Simulation summary

orthorhombic CsPbBr₃ (space group Cmcm, orthorhombic); HSE12; calculated E_gap 3.86 eV
rhombohedral Sc₃Ag₃InSe₈ (space group R3̄m, rhombohedral), neutral In antisite on the Sc site (InSc), pure-element reservoirs, 30-atom supercell; HSE06 hybrid DFT (remark: doubtful: it includes the strain energy of another functional's geometry); ΔE_f 3.36 eV
MgScZrIr (space group F-43m), (110) surface, 4.7 Å film; HISS; calculated E_gap 0.00 eV
orthorhombic BaCu₃O₄ (space group Cmmm, orthorhombic), Co replacing Cu (CoCu) (site 2 of 2), substitution level 1/12; r2SCAN meta-GGA; total spin magnetic moment of the cell 5.994 Bohr magnetons; maximum spin magnetic moment on a single atom 2.330 Bohr magnetons
InGaN2 (space group Cc), neutral Ga vacancy (site 2 of 2), 32-atom cell; WC; total spin magnetic moment of the cell 2.992 Bohr magnetons; maximum spin magnetic moment on a single atom 0.707 Bohr magnetons
hexagonal Ti₂CuAl₃ (space group P6₃/mmc, hexagonal); r2SCAN+D3(BJ); electronic DOS in a window of about ±0.4 eV centered on the Fermi energy 0.531 states/eV per atom; spin polarization P close to the Fermi level -32.08 %; maximum spin magnetic moment on a single atom 0.743 Bohr magnetons
monoclinic Cd₂Hg₄Se₃Te₃ (space group Cm, monoclinic), neutral vacant Hg site (VHg) (next to 1 Se and 3 Te), pure-element reservoirs, 36-atom supercell; DFT (PBEsol); ΔE_f 1.71 eV
monoclinic W₃GaAl₃Ge₂ (space group C2, monoclinic); DFT (PBEsol); Debye temperature from elastic constants 438.5 K